DFT results

* HfNi₄Sc₃ (I4/mmm, #139): DFT-r2SCAN field gradient Vzz (Ni) -0.15 ×10²¹ V/m², field gradient's asymmetry (Ni) 0.42, quadrupole coupling size (Ni) 0.578 MHz, highest NQR line (Ni) 0.297 MHz
* Ag₅O₄Si (Pnnm, #58): DFT-r2SCAN field gradient Vzz (Si) 0.69 ×10²¹ V/m², field gradient's asymmetry (Si) 0.46
* Ga₃Mg₂Pd₂ (C2/m, #12): DFT-r2SCAN field gradient Vzz (Mg) -1.42 ×10²¹ V/m², field gradient's asymmetry (Mg) 0.50, quadrupole coupling size (Mg) 6.82 MHz, highest NQR line (Mg) 1.96 MHz, field gradient Vzz (Pd) -6.15 ×10²¹ V/m², field gradient's asymmetry (Pd) 0.93
* Mg9Pd11Ga4 (Cmmm): DFT-r2SCAN field gradient Vzz (Ga) 2.54 ×10²¹ V/m², field gradient's asymmetry (Ga) 0.79, quadrupole coupling size (Ga) 10.5 MHz, highest NQR line (Ga) 5.77 MHz
* La2MgPd4Zn3 (P-4m2): DFT-r2SCAN field gradient Vzz (La) 1.86 ×10²¹ V/m², field gradient's asymmetry (La) 0.51, quadrupole coupling size (La) 9.26 MHz, highest NQR line (La) 1.93 MHz, field gradient Vzz (Mg) -0.13 ×10²¹ V/m², field gradient's asymmetry (Mg) 0.00
* BaGaNO (Pca2₁, #29): DFT-r2SCAN field gradient Vzz (N) -4.04 ×10²¹ V/m², field gradient's asymmetry (N) 0.06, quadrupole coupling size (N) 2.00 MHz, highest NQR line (N) 1.53 MHz
* CoRhAsO6 (P-31c): r2SCAN+U field gradient Vzz (As) 2.66 ×10²¹ V/m², field gradient's asymmetry (As) 0.00, quadrupole coupling size (As) 20.0 MHz, highest NQR line (As) 9.98 MHz, field gradient Vzz (O) -8.37 ×10²¹ V/m², field gradient's asymmetry (O) 0.53
* ordered Na₀.₅Li₀.₅SrBr₃ (R3, #146): r2SCAN+rVV10 field gradient Vzz (Na) 0.076 ×10²¹ V/m², field gradient's asymmetry (Na) 0.00, quadrupole coupling size (Na) 0.190 MHz, highest NQR line (Na) 0.095 MHz, field gradient Vzz (Li) 0.005 ×10²¹ V/m², field gradient's asymmetry (Li) 0.00
* CoF₆Sr (R-3, #148): r2SCAN+U field gradient Vzz (Sr) 1.48 ×10²¹ V/m², field gradient's asymmetry (Sr) 0.00, quadrupole coupling size (Sr) 10.9 MHz, highest NQR line (Sr) 1.82 MHz, field gradient Vzz (Co) 14.6 ×10²¹ V/m², field gradient's asymmetry (Co) 0.00
* F₆HgRh (R-3, #148): DFT-r2SCAN field gradient Vzz (Rh) 24.0 ×10²¹ V/m², field gradient's asymmetry (Rh) 0.02, field gradient Vzz (F) 17.1 ×10²¹ V/m², field gradient's asymmetry (F) 0.16
* IrO₆SrTe (P-31c, #163): DFT-r2SCAN field gradient Vzz (O) -11.8 ×10²¹ V/m², field gradient's asymmetry (O) 0.76, quadrupole coupling size (O) 7.30 MHz, highest NQR line (O) 2.01 MHz
* BaCu₉Sn₄ (I4/mcm, #140): DFT-r2SCAN field gradient Vzz (Ba) -2.57 ×10²¹ V/m², field gradient's asymmetry (Ba) 0.00, quadrupole coupling size (Ba) 14.7 MHz, highest NQR line (Ba) 7.33 MHz, field gradient Vzz (Sn) 11.0 ×10²¹ V/m², field gradient's asymmetry (Sn) 0.48
* Cu₂LaSi₂ (I4/mmm, #139): DFT-r2SCAN field gradient Vzz (La) 2.59 ×10²¹ V/m², field gradient's asymmetry (La) 0.00, quadrupole coupling size (La) 12.9 MHz, highest NQR line (La) 2.77 MHz, field gradient Vzz (Cu) -1.47 ×10²¹ V/m², field gradient's asymmetry (Cu) 0.00
* B₂Co₅GaZr₂ (P4/mbm, #127): DFT-r2SCAN field gradient Vzz (Zr) -7.52 ×10²¹ V/m², field gradient's asymmetry (Zr) 0.53, quadrupole coupling size (Zr) 32.0 MHz, highest NQR line (Zr) 9.15 MHz, field gradient Vzz (Ga) 4.44 ×10²¹ V/m², field gradient's asymmetry (Ga) 0.00
* PbMgCr2O8 (P-3m1): DFT-r2SCAN field gradient Vzz (Pb) -29.1 ×10²¹ V/m², field gradient's asymmetry (Pb) 0.00, field gradient Vzz (Mg) -0.52 ×10²¹ V/m², field gradient's asymmetry (Mg) 0.00, quadrupole coupling size (Mg) 2.52 MHz, highest NQR line (Mg) 0.755 MHz
* AsSSc₂ (R-3m, #166): DFT-r2SCAN field gradient Vzz (Sc) 0.16 ×10²¹ V/m², field gradient's asymmetry (Sc) 0.00, quadrupole coupling size (Sc) 0.831 MHz, highest NQR line (Sc) 0.178 MHz, field gradient Vzz (As) 0.57 ×10²¹ V/m², field gradient's asymmetry (As) 0.00
* CdCl₈In₃Na₃ (R-3m, #166): r2SCAN+rVV10 field gradient Vzz (In) -3.09 ×10²¹ V/m², field gradient's asymmetry (In) 0.40, quadrupole coupling size (In) 57.6 MHz, highest NQR line (In) 9.48 MHz
* Ag₃In₆Sr₂ (P-62m, #189): DFT-r2SCAN field gradient Vzz (Sr) -0.38 ×10²¹ V/m², field gradient's asymmetry (Sr) 0.00, quadrupole coupling size (Sr) 2.83 MHz, highest NQR line (Sr) 0.471 MHz, field gradient Vzz (Ag) -3.51 ×10²¹ V/m², field gradient's asymmetry (Ag) 0.66
* Ba₃ClInS₄ (I4/mcm, #140): r2SCAN+rVV10 field gradient Vzz (In) -4.53 ×10²¹ V/m², field gradient's asymmetry (In) 0.00, quadrupole coupling size (In) 84.6 MHz, highest NQR line (In) 14.1 MHz, field gradient Vzz (S) 7.37 ×10²¹ V/m², field gradient's asymmetry (S) 0.14
* CuLaPd (P-6m2, #187): DFT-r2SCAN field gradient Vzz (Pd) 8.12 ×10²¹ V/m², field gradient's asymmetry (Pd) 0.00, quadrupole coupling size (Pd) 130 MHz, highest NQR line (Pd) 38.9 MHz, field gradient Vzz (Cu) 6.18 ×10²¹ V/m², field gradient's asymmetry (Cu) 0.00
* Br₆GdTl₃ (C2, #5): r2SCAN+rVV10 field gradient Vzz (Gd) 1.03 ×10²¹ V/m², field gradient's asymmetry (Gd) 0.82, quadrupole coupling size (Gd) 31.6 MHz, highest NQR line (Gd) 17.5 MHz
* SrPtSn2 (P21/m): DFT-r2SCAN field gradient Vzz (Sr) 3.07 ×10²¹ V/m², field gradient's asymmetry (Sr) 0.24, quadrupole coupling size (Sr) 22.7 MHz, highest NQR line (Sr) 3.76 MHz
* BiNi₂Sn (Pmmn, #59): DFT-r2SCAN field gradient Vzz (Ni) -2.34 ×10²¹ V/m², field gradient's asymmetry (Ni) 0.02, quadrupole coupling size (Ni) 9.15 MHz, highest NQR line (Ni) 4.58 MHz, field gradient Vzz (Sn) 10.7 ×10²¹ V/m², field gradient's asymmetry (Sn) 0.02
* ordered Cs₀.₅Rb₀.₅CoCl₃ (C2/c, #15): r2SCAN+U+rVV10 field gradient Vzz (Cs) 6.74 ×10²¹ V/m², field gradient's asymmetry (Cs) 0.32, quadrupole coupling size (Cs) 0.559 MHz, highest NQR line (Cs) 0.119 MHz, field gradient Vzz (Rb) 1.93 ×10²¹ V/m², field gradient's asymmetry (Rb) 0.43